First-principles data

HfO2 (Pca21, No. 29), O–O defect pair (O_i–O_i), charge state 0, 3-fold coordinated O site, C1 symmetry
functional: RPBE at r2SCAN's lattice
minimum O-O bond distance at the defect site: 1.471 Å
d(O–O), 2nd shortest at the defect: 1.475 Å

α-Al2O3 (R-3c), La on Al's site next to interstitial O, charge 0, C1 symmetry
functional: RPBE at r2SCAN's lattice
O–O bond length at the defect: 1.442 Å

bixbyite In2O3 (Ia-3, No. 206), Ti–O defect pair (Ti_In–O_i), C1-symmetric defect with net charge +2
functional: RPBE at r2SCAN's lattice
remark: further local modes may be missing
O–O bond length at the defect: 1.373 Å